cubic Ca3GaN (Pm-3m), compare: mixture
functional: DFT-LDA
volume in LDA: 21.39 Å³ per atom
formation energy in LDA: -0.771 eV per atom